{"compound": "free-standing (101) slab of polar orthorhombic (Pca21) Hf₀.₅Zr₀.₅O₂ with 8 cation layers", "system": "c as the polar axis, Hf and Zr alternating plane by plane, each face of the 37 Å² slab cell carrying 3 × (NH instead of O)", "method": "PBEsol on r2SCAN+rVV10 geometries", "remark": "not checked against measurements; includes the effect of the field from its faces' net charge; the bare film is only metastable; it may have no barrier to the lower form; only metastable", "energy change from the bare film (per O replaced by NH, taking up NH3 and giving off H2O, negative if favorable) [eV]": 0.864}
{"compound": "a free-standing (011) film of 8 cation layers cut from polar orthorhombic (Pca21) ZrO2", "system": "polar axis c, with 1 × (O replaced by N on the positive face and H⁺ added on the negative face) per 38 Å² cell", "method": "LDA on r2SCAN+rVV10 geometries", "remark": "not checked against measurements; the bare film is only metastable", "energy change from the bare film (per pair of charges put on the faces, taking up NH3 and giving off H2O, negative if favorable) [eV]": 0.376}
{"compound": "free-standing (010) slab of polar orthorhombic (Pca21) HfO₂ with 6 cation layers", "system": "polar axis: c, adsorbed H₂O: 2 per face, cell area: 26 Å²", "method": "one-shot HSE06 on r2SCAN+rVV10 orbitals and geometries", "remark": "the same calculation in r2SCAN+rVV10 missed its lab check; the bare film is only metastable", "energy change from the bare film (per H2O taken up, negative if favorable) [eV]": -1.643}